Computed values

With rev-vdW-DF2, we obtain for Cu3Ga7Al4(NH3)4Te2Se16 (space group C2) a depth of the highest occupied state below the vacuum level in an isolated layer of 2.19 eV, a vacuum level difference across the freestanding monolayer of 0.00 eV, a calculated band gap shift of the free-standing single layer relative to the bulk of -0.10 eV, a net magnetic moment per unit area of a freestanding monolayer of 0 μB per nm² and an energy per unit area required to peel a layer from the bulk of 25.2 meV Å⁻².